Within PBEsol, Pb2SbTaO6 (R-3) (at 6 GPa) (remark: without LO-TO splitting) is found to have a highest phonon wavenumber at q = 0 (without LO–TO splitting) of 762 cm⁻¹.
Within HSE06, Bi2SbS2 (C2/m) (on the lattice of Bi2AsS2) is found to have a theoretical smallest valence-to-conduction band gap at the same k-point of 0.402 eV.
RhAl3 (P63/mmc) was studied in PET-MAD-S 1.6 (machine-learned potential), where its mean atomic volume equals 15.2 Å³ per atom.
NiS2O7 (P-1) was studied in PBEsol (remark: doubtful), where its orientationally averaged effective hole mass (harmonic average) equals 6.365 mₑ.
Within HSE06, Sr2CaB6O12 (R-3) (on the lattice of Ba2CaB6O12) is found to have a theoretical smallest valence-to-conduction band gap at the same k-point of 6.889 eV and a median ħω of optical transitions of 13.73 eV.
TaWTiS6 (Cm) was studied in rev-vdW-DF2, where its theoretical energy band gap equals 0.00 eV.
In the lab, CdS (hexagonal, P63mc) shows an electron mass of 0.21 m_e. Within GLLB-SC, CdS (cadmium monosulfide) (P63mc) is found to have an electron effective mass of 0.17 mₑ.
Within PBEsol, RuGe (C2/m) is found to have a volumetric mass density of 9.587 g/cc, a mean nearest-neighbour (NN) spacing of 2.502 Å, a cell length a of 11.64 Å, a unit-cell edge length b of 3.843 Å, a cell length c of 5.541 Å and an angle between the a and c axes of the conventional cell of 103.9 degrees.